Calculated properties

compound; system; theory; remark; C_Q(¹⁷O) [MHz]; asymmetry parameter η of the electric field gradient tensor
underdense amorphous InGaZnO4 of density 5.53 g/cm³; "O atom (bonded to 3 In and 1 Ga; 3.15 Å from the defect) at an O vacancy holding two H (charge +2; as one H on metal and a hydroxyl; the missing O was bonded to 2 In and 1 Zn; nearest metals In at 2.1 Å, In at 2.1 Å, Zn at 2.6 Å, Zn at 3.6 Å and Zn at 3.6 Å)"; r2SCAN; "such values missed their lab check; a learned potential made the glass"; -2.49; 0.22